With GGA-PBEsol, we obtain for rock-salt MgSe in Fm-3m (+3.6% uniaxial strain along [001]) a lowest optical phonon at the zone centre (negative if imaginary) of 115.5 cm⁻¹, a mean electronic relative permittivity of 6.648, a long-wavelength refractive index (mean over directions) of 2.578 and a birefringence (extraordinary less ordinary index) of 0.029. Experiment gives unstrained MgSe (halite type, Fm-3m) a refractive index of 2.48 (at 589 nm). Experiment gives unstrained MgSe (rock-salt, Fm-3m) an electronic permittivity of 5.95.

Calculations on NiAs-type NbS (+1% [1-100] uniaxial strain) with MACE-MPA-0 (machine-learned potential) (remark: without LO-TO splitting) yield a highest zone-center phonon frequency of 381 cm⁻¹.

Calculations on Ta2WN3 in R32 with DFT-LDA yield a volume of 10.2 Å³ per atom.

With BLYP, we obtain for W2TaSi2C5 in P3m1 a density of states within about 0.2 eV of the Fermi level of 0.318 states/eV per atom.

Calculations on In1 Se3 Y1 in R3m with rev-vdW-DF2 yield a lowest optical phonon at the zone centre (negative if imaginary) of 29.21 cm⁻¹.

Calculations on Sb1 Te2 in C2/m with PET-OMat-S (machine-learned potential) yield a volume of 33.8 Å³ per atom.

Calculations on TiCr5Se6 in P-31m with GGA-PBEsol (remark: doubtful) yield a volume of 17.1 Å³ per atom.

With PET-OMat-S (machine-learned potential), we obtain for Ge3 Pb2 Si1 in P3m1 (remark: without LO-TO splitting) a highest zone-center phonon frequency of 295 cm⁻¹.

With PET-OMat-S (machine-learned potential), we obtain for Cu5 Ni1 Sb3 Sn3 in R3 a formation energy of -0.05 eV per atom.

With PBEsol+DMFT, we obtain for Co4 Cu4 Mn1 Ni1 Pt2 in I4/mmm a largest lasting moment of a d shell in the paramagnet of 3.712 μB and a largest instantaneous moment of a d shell of 3.829 μB.

With r²SCAN, we obtain for Cd1 Mg1 S1 Se1 in Pmm2 (at a pressure of 1 GPa) a volume of 25.2 Å³ per atom.

Calculations on Mg3Y6Cu2Ni in Cmmm (-0.5% biaxial strain in the (010) plane) with r2SCAN+rVV10 yield a volume of 23.7 Å³ per atom.